DFT results

GGA-PBEsol run on hexagonal WC, O_{C} defect, -1.5% (0001) epitaxial strain, dopant fraction 1/18 finished: unit cell dimension a = 2.858 Å, cell length c = 2.848 Å, average of the 6 shortest interatomic distances from the doping site = 2.206 Å, relative change in volume per atom = 0.028 %
GGA-PBE run on Zr3CN2(001) (Immm), d_slab = 14.6 Å finished: electron work function = 2.5 eV
GGA-PBE run on rock-salt NbC (Fm-3m), (001) surface, 13.4 Å film finished: electron work function = 3.6 eV; vs expt.: NbC (Fm-3m): work function = 4.02 eV (298 K)
rev-vdW-DF2 run on B20 PtAl (P213) (remark: doubtful) finished: D(E) averaged from about 0.4 eV below to about 0.4 eV above E_F = 0.177 states/eV per atom